Crystal & Space group & Functional & Volume [Å³/atom] \\
\hline
monoclinic Na$_{7}$Lu$_{8}$CuS$_{16}$ & Cm & HSE & 21.8 \\